DFT results

ThBN (Cmcm); r²SCAN; magnetic moment: 0.00 Bohr magnetons per atom